We ran harmonic transition-state theory on optB88-vdW//rev-vdW-DF2 on the formation of Mo(NH)Cl3* and HCl* from Mo(HCl)(NH)Cl3* on the Mo/N-terminated (001) facet of β-phase Mo2N (remark: the same calculation in rev-vdW-DF2 missed its lab check on barriers; the program warned about an electronic state; only an estimate, as no saddle converged) and found that its log10 of the backward rate constant in s⁻¹ (300 °C, per site at unit coverages) is 8.6.